Simulation summary

PBEsol on rescaled r2SCAN geometries predicts that cleavage along the (100) plane of TiSi2 [Fddd] (C54 structure, axes b < a < c, cut between atomic planes 0.62 Å apart, with Si outermost on both sides) (remark: not checked against measurements; may be of another magnetic state) has a relaxed cleavage energy (sum over both faces, 1×1 cell) of 4.43 J m-2, an unrelaxed cleavage energy (total for both faces) of 4.62 J m-2 and a rigid-block cohesive strength estimated at the separation of maximum traction in r2SCAN of 28.8 GPa. PBE0-D3(BJ)/SMD//B3LYP-D4 gives the aqueous oxidation of the Ge-Ge bond of Ge(GeH3)F2-GeH3 (a cluster model of germanium) by HO2⁻ (3 further explicit waters, etchant at 1 mol/L, multistep oxidation) (remark: this method missed its lab check; ωB97M-V's barriers for Ge and SiGe are far above those from measured etch rates) an overall free-energy barrier ΔG‡ (25 °C, largest climb from the reactants or any earlier minimum, even an off-pathway one) of 66.3 kJ mol⁻¹ and a log10 k (Eyring, per bond, k in s⁻¹, 25 °C, 1 M etchant) of 1.2. DFT-r2SCAN predicts that the Al self-interstitial (Al_i) in Al3V [I4/mmm] (D022 structure) (remark: not checked against measurements; uses lower magnetic states in which it wasn't relaxed) has a pressure derivative of the migration enthalpy, ∂Hm/∂p, for jumps within the basal plane of 2.0 Å³, a Vineyard prefactor of the jump rate, basal-plane hop of 3.9 THz and a magnitude of the imaginary frequency at the saddle point for basal-plane migration of 3.0 THz. DFT-HSE06 predicts that a vacancy on the Ge sublattice (V_Ge) in α-quartz GeO2 (charge -3, spin 1/2, about C1 symmetry, nucleus: Ge with 4 O at 1.73 to 1.74 Å, 4.46 Å from the atom with the most spin) (remark: this charge is never the stable one; the isotropic part lacks core polarization) has a smallest-magnitude principal value of the ⁷³Ge hyperfine tensor of 0.79 MHz, a ⁷³Ge hyperfine principal value A2 (ordered by magnitude) of 0.83 MHz and a principal component of A(⁷³Ge) with the largest absolute value of 0.91 MHz. r2SCAN+rVV10//rev-vdW-DF2 predicts that the surface step cyclo[CH(SiCl)CHCHCHCH]* → cyclo[CH(Si)CHCHCHCH]* + Cl* on the Ni-terminated δ-Ni2Si(100) surface, axes b < a < c (remark: not checked against measurements) has a ΔrE for separately adsorbed species of -0.45 eV. DFT-HSE06 gives Li at an interstitial site (Li_i) in sinoite (Si2ON2) (remark: a lower state may be missing; the carriers may be the host's own; a further charge may be stable; this method missed its lab check) a single stable charge state of the dopant of 1 e. r2SCAN+rVV10 predicts that the reaction Si-CH3 + H2S → Si-SH + CH4 of one molecule with one Si-CH3 bond in hydrogenated amorphous silicon carbonitride (SiCN:H) with 39% H (modelled as Si36N22C28H54) (at one 1.88 Å bond picked for a low transition state, with the attacked Si bonded to 1 N and 3 C, and the leaving C to 3 H and 1 Si at angles of 106°, 112° and 116° to the bond, in the product) (remark: the glass is a bond-switching model) has an atoms-in-molecules (AIM) charge on the Si undergoing attack of 2.80 e and a Bader effective charge of the S atom originating from the molecule of -0.63 e. scalar-relativistic r2SCAN gives a pair of neutral Co and Sb atoms in vacuum (lowest electronic state found, head-on collision, by centre-of-mass energy) (remark: not checked against measurements; r2SCAN's free Co atom has a configuration that isn't the lowest in CCSD(T)) a minimum approach distance at an energy of 1 eV of 1.849 Å, a minimum approach distance at an energy of 3 eV of 1.756 Å, a minimum approach distance at an energy of 10 eV of 1.582 Å, a minimum approach distance at an energy of 30 eV of 1.363 Å and a minimum approach distance at an energy of 100 eV of 1.099 Å.